Computed values

r2SCAN predicts that an O atom (bonded to 3 In; 2.91 Å from the defect) at interstitial H (charge +1; as a hydroxyl; nearest metals In at 2.8 Å, Zn at 2.8 Å, In at 2.9 Å, Ga at 3.4 Å and In at 3.7 Å) in amorphous In-Ga-Zn oxide (In:Ga:Zn = 10:1:1) (remark: such values missed their lab check; a learned potential made the glass; includes a lasting rearrangement of the glass) has a ¹⁷O C_Q of 5.57 MHz and an EFG tensor asymmetry of 0.53.

HSE06 on r2SCAN geometries gives an O atom (bonded to 2 In and 2 Zn; 3.42 Å from the defect) at an O vacancy holding one H (charge +1; as H on metal; the missing O was bonded to 1 In and 2 Zn; nearest metals Zn at 1.9 Å, In at 1.9 Å, Zn at 2.4 Å, In at 3.4 Å and In at 3.5 Å) in non-crystalline In-Zn oxide of metal composition In:Zn = 2:1 (remark: such values missed their lab check; a learned potential made the glass; the sign means little, as η is near 1) a ¹⁷O C_Q of 1.59 MHz.

r2SCAN+rVV10 gives a 5-atom Pt cluster on bare wurtzite ZnO(10-10) (lowest form found, unreacted with the surface) (remark: this method missed its lab check; the intact adatom is only metastable; rests on an intact structure that is metastable against reacting with the surface) a detachment energy of one atom to an isolated adatom of 1.94 eV.

r2SCAN molecular dynamics predicts that a recoiling Si atom in SiO2 (α-quartz structure, bonded to 4 O, 180-atom cell at 0 K, kicked along [-0.06 -0.94 1 0.29], 48° from pointing at a bonded neighbour, on a line that passes 1.2 Å from the O atom 1.1 Å ahead, one trajectory after a recoil of 35.7 eV) has a potential energy relative to the perfect crystal at 37.63 fs of 24.42 eV, a potential energy relative to the perfect crystal at 55.69 fs of 26.43 eV, a potential energy relative to the perfect crystal at 81.59 fs of 26.88 eV, a potential energy relative to the perfect crystal at 122.85 fs of 27.12 eV, a potential energy relative to the perfect crystal at 186.17 fs of 24.41 eV and a potential energy relative to the perfect crystal at 275.55 fs of 20.70 eV.

HSE06 predicts that Al on the Y site adjacent to F on the O site in cubic Y$_{2}$O$_{3}$ (#206) (in its lowest form at each charge) (remark: not checked against measurements) has a relaxation volume ΔV$_{rel}$ of the +1 charge state, Fermi energy at the valence band edge of -12.7 Å^3, a relaxation volume of the defect with charge +1, electron chemical potential at the CBM of -8.1 Å^3, a lower bound over defect orientations of the formation energy change per unit tensile biaxial strain in the (001) plane, charge +1, Fermi level at VBM of 101 meV/%, a max. slope of formation energy vs. (001) biaxial tensile strain across orientational variants of the defect, q = +1, E$_{F}$ = VBM of 131 meV/%, a dE_f/dε for uniaxial stress ∥ [110] (ε > 0 in tension, q = +1, E$_{F}$ = E$_{VBM}$, min. over orientations) of 20 meV/% and a maximum strain derivative of the defect formation energy over orientations, uniaxial tension along [110], charge state +1, Fermi level at the VBM of 61 meV/%.

r2SCAN-D4/SMD//B3LYP-D4 gives the wet-etch reaction in which NH$_{2}$O⁻(aq) breaks the Si-Si bond of silicon native oxide modeled as a SiH(OSiH$_{3}$)$_{2}$-SiH$_{3}$ cluster (3 further explicit waters, etchant at 1 mol/L, associative path) (remark: this method missed its lab check) a Gibbs energy change ΔG for forming the prereaction complex from the separated reactants at 25 °C of 26.6 kJ/mol, a free energy of intermediate 1 (adduct) at 25 °C with respect to the separated reactants of -17.6 kJ/mol, a free energy of the Si–Si cleavage transition state TS2 at 25 °C relative to the reactants at infinite separation of 13.3 kJ/mol, a relative Gibbs energy ΔG of INT2 (bond cleaved, incoming group bound to the central atom, 25 °C, separated reactants as zero) of 0.4 kJ/mol, a Gibbs energy ΔG of transition state 3 (hydrogen transfer step) with respect to infinitely separated reactants at 25 °C of 7.9 kJ/mol and a Gibbs free energy of the product complex relative to the separated reactants at 25 °C of -113.9 kJ/mol.

r2SCAN ΔSCF on r2SCAN+rVV10 geometries gives a Ga atom (bonded to 3 C, and to O of the surface) of intact adsorbed GaEt3 on ZrO$_{2}$(-111) (monoclinic, clean surface) (coverage 0.75 per nm²) (remark: not checked against measurements) a Ga 2p3/2 BE shift relative to Ga with 3 C neighbors in free GaEt3 molecules of -1.85 eV, an initial-state part of the Ga 2p3/2 shift (relative to Ga bonded to 3 C in gaseous GaEt3) of -0.64 eV and a final-state (screening) part of the Ga 2p3/2 shift (relative to Ga bonded to 3 C in gaseous GaEt3) of -1.21 eV.

HISS gives N_O + H near the interface of amorphous SiO$_{2}$ on amorphous InGaZnO$_{4}$ (6.5 Å into the amorphous InGaZnO4 from interface 1) (remark: one site in one model; includes a wider rearrangement of the stack; an unsure charge correction; the passivant doesn't stay bonded at the defect; not checked against measurements) an E$_{bind}$ of H (isolated-atom reference, positive = stable against loss of the atom), same charge +5 with and without the atom of 4.18 eV, an E$_{bind}$ of H (isolated-atom reference, positive = stable against loss of the atom), same charge +4 with and without the atom of 2.56 eV, an E$_{bind}$ of H (isolated-atom reference, positive = stable against loss of the atom), same charge +3 with and without the atom of 3.07 eV, an energy released on binding a free H atom, with the Fermi level at the valence-band maximum of amorphous InGaZnO$_{4}$ of 6.41 eV and a detachment energy of hydrogen as a free atom when the Fermi level lies at midgap of amorphous InGaZnO$_{4}$ of 4.64 eV.